First-principles data

Ni1 Pd1 Pt2 (space group P4/mmm) / r2SCAN / net magnetization: 0.43 Bohr magnetons per atom
SrCuAu4Zn2 (space group R-3m) / r2SCAN / Cu 3d PDOS per atom integrated over occupied states: 9.8 / occupied Cu 3d band center relative to the Fermi level: -2.57 eV / Au 5d PDOS per atom integrated over occupied states: 9.8 / occupied Au 5d band center relative to the Fermi level: -4.74 eV / Zn 3d PDOS per atom integrated over occupied states: 10 / occupied Zn 3d band center relative to the Fermi level: -7.61 eV
Co1 Fe4 Ga2 (space group R-3m) / r2SCAN / imaginary part of the interband dielectric function at 0.5 eV: 43 / imaginary part of the interband dielectric function at 0.75 eV: 27 / imaginary part of the interband dielectric function at 1 eV: 17 / imaginary part of the interband dielectric function at 1.25 eV: 15 / imaginary part of the interband dielectric function at 1.5 eV: 17 / imaginary part of the interband dielectric function at 2 eV: 17
Ti6AlSn (space group P-6m2) / r2SCAN / nearest-neighbour Ti–Al distance: 2.87 Å / shortest Ti–Ti distance: 2.87 Å / nearest-neighbour Ti–Sn distance: 2.89 Å
Eu1 Ge2 Na4 S6 (space group C2) / r2SCAN / E_f: -1.27 eV/atom
C10H20CuN2O6 (space group P21/c) / r2SCAN+rVV10 / fully spin-polarised energy range at the top of the valence band: 0.14 eV / CBM offset between the two spin channels: 2.35 eV
Co4 Fe1 La3 O15 Sr2 (space group R3m) / r2SCAN+U / nearest-neighbour Co–O distance: 1.91 Å / nearest-neighbour Fe–O distance: 1.93 Å / nearest-neighbour La–O distance: 2.65 Å / nearest-neighbour Sr–O distance: 2.71 Å
Bi5 Ca2 Sn1 (space group Cmmm) / r2SCAN+rVV10 / reflectivity (450 nm): 71 % / reflectivity (550 nm): 75 % / reflectivity (633 nm): 81 % / reflectivity (650 nm): 81 %
Fe2 Ga8 La1 (space group Pbam) / r2SCAN / shear modulus: 60.7 GPa / modulus of elasticity: 148 GPa / Poisson's ratio: 0.22 / ρ_calc: 7.34 g/cm^3 / bulk modulus of elasticity: 88.3 GPa / elastic anisotropy (universal index): 0.03
Ag2 In1 Se4 Tl1 (space group I-4) / r2SCAN+rVV10 / density of electronic states at ε_F: 0.003 per eV per atom
As4 Ge1 Se7 (space group P-3m1) / r2SCAN+rVV10 / EFG V_zz (Ge): 0.31 ×10²¹ V/m² / asymmetry parameter of the electric field gradient at Ge: 0.00 / abs(C_Q) for Ge: 1.45 MHz / frequency of the uppermost Ge NQR line: 0.242 MHz
Ca2Pt4Sn3Sb (space group P-4m2) / r2SCAN / CIELAB lightness L*: 82 / CIELAB a* (+ red, − green): -5 / CIELAB yellow-blue coordinate b*: 16 / CIELAB chroma C*: 17
La1 Mn1 Se3 (space group Pnma) / r2SCAN / density of electronic states at ε_F: 0.31 per eV per atom
La6AuGa (space group I4/mmm) / r2SCAN / density of electronic states at ε_F: 0.97 per eV per atom
Ga1 Si2 V5 (space group I4/mcm) / r2SCAN / shortest Si–Si distance: 2.34 Å / nearest-neighbour V–Si distance: 2.43 Å / nearest-neighbour V–Ga distance: 2.57 Å
Co2 Mg3 Sm4 (space group P2/m) / r2SCAN (remark: 4f levels left out) / theoretical energy gap: 0.00 eV
Br2 H2 I2 Zr1 (space group C2/m) / r2SCAN+rVV10 / abs(C_Q) for H: 0.220 MHz / frequency of the uppermost H NQR line: 0.165 MHz / EFG V_zz (I): -39.4 ×10²¹ V/m² / asymmetry parameter of the electric field gradient at I: 0.08 / abs(C_Q) for I: 655 MHz / frequency of the uppermost I NQR line: 196 MHz
F3 O3 V2 (space group P1) / r2SCAN+U shifted to the HSE06 gap / theoretical E_onset − E_g: 0.04 eV / threshold energy for direct absorption of 10 per micrometer: 3.08 eV / direct contribution to the absorption coefficient at 589 nm: 0.00 per μm / maximum theoretical PV efficiency for a 0.5-micrometer-thick absorber (direct absorption only): 8.5 %
Ca1 Ga2 Pt3 (space group P6/mmm) / r2SCAN / plasma frequency: 5.67 eV / √⟨v_F²⟩: 10.1 ×10⁵ m/s / ρλ: 16.7 ×10⁻¹⁶ Ω m² / minimum unscreened plasma frequency: 3.28 eV / plasma frequency along the direction where it is highest: 8.66 eV / ρ × λ (best axis): 7.74 ×10⁻¹⁶ Ω m²
F6 Hg3 Se2 Zr1 (space group P-3m1) / HSE06 / theoretical smallest valence-to-conduction band separation at the same k-point: 4.85 eV / theoretical energy gap including spin-orbit interaction: 4.48 eV / theoretical E_g^dir (with SOC): 4.88 eV
Pd2 Pt5 Ti2 (space group C2/m) / r2SCAN / reflectivity (450 nm): 64 % / reflectivity (550 nm): 61 % / reflectivity (633 nm): 59 % / reflectivity (650 nm): 58 %
Bi1 La2 Pd2 (space group P4/mbm) / r2SCAN+rVV10 / CIELAB lightness L*: 73 / CIELAB a* (+ red, − green): 4 / CIELAB yellow-blue coordinate b*: 0.00 / CIELAB chroma C*: 4
Al3 Mn2 Ti3 (space group Immm) / r2SCAN / E_f: -0.35 eV/atom
Br1 Ce1 O2 Sr1 (space group Cmc21) / r2SCAN+U / Br 4p PDOS per atom integrated over occupied states: 5.6 / Br 4p-band center vs. VBM (occupied states): -4.96 eV
Au1 Ba1 Bi1 Se3 (space group P21/m) / r2SCAN+rVV10 / C44: 17.8 GPa / C55: 15.8 GPa / C66: 39.7 GPa / C15: -5.7 GPa / C25: -0.1 GPa / C35: -1.4 GPa
Ce2 Cu1 O2 Se2 (space group P42/nmc) / r2SCAN / theoretical full band gap of the gapped spin channel: 0.85 eV
Pt5Cu2Sn (space group Pbam) / r2SCAN / Pt 5d partial density of states at the Fermi level per eV per Pt atom: 0.61 / Cu 3d partial density of states at the Fermi level per eV per Cu atom: 0.33 / Sn 5s partial density of states at the Fermi level per eV per Sn atom: 0.094 / Sn 5p partial density of states at the Fermi level per eV per Sn atom: 0.41
LaScGaAl (space group F-43m) / r2SCAN / La 5d PDOS per atom integrated over occupied states: 2.6 / occupied La 5d band center relative to the Fermi level: -2.40 eV / La 4f PDOS per atom integrated over occupied states: 0.2 / occupied La 4f band center relative to the Fermi level: -1.07 eV / Sc 3d PDOS per atom integrated over occupied states: 1.7 / occupied Sc 3d band center relative to the Fermi level: -1.46 eV
Ca1 Ga2 Pt1 (space group Cmcm) / r2SCAN / nearest-neighbour Pt–Ga distance: 2.60 Å / nearest-neighbour Ca–Pt distance: 2.90 Å
gamma-Er2Si2O7 / r2SCAN (remark: 4f levels left out) / theoretical smallest valence-to-conduction band separation at the same k-point: 5.66 eV
Gd1 Ni7 O12 (space group Im-3) / r2SCAN+U / O 2p PDOS per atom integrated over occupied states: 5.0 / occupied O 2p band center relative to the Fermi level: -3.61 eV
Ac1 F8 Na1 Sr2 (space group Pmmm) / r2SCAN / E_f: -4.07 eV/atom